Computed values

cubic NiAl [Pm$\bar{3}$m, #221], zirconium diffusion via vacancies, starting from Zr on Ni's site and a vacancy of Ni, whose lowest pair has Zr moved to Al's site by r²SCAN => local magnetic moment on Zr in the transition state 0 μ_B, transition-state relaxation volume 19.2 Å3, shortest Zr–Ni separation in the transition-state geometry 2.39 Å, shortest Zr–Al separation in the transition-state geometry 2.74 Å